DFT results

| Formula | Symmetry | Functional | max. atomic moment [Bohr magnetons] | Magnetisation μ<sub>0M</sub> [T] | Magnitude of the spin polarisation P at the Fermi energy [%] | Lowest energy among non-FM spin configurations, referenced to FM [meV per magnetic atom] |
|---|---|---|---|---|---|---|
| Sc<sub>2</sub>FeRu<sub>2</sub>Al | No. 63 | r2SCAN | 2.58 | 0.33 | 5 | 20 |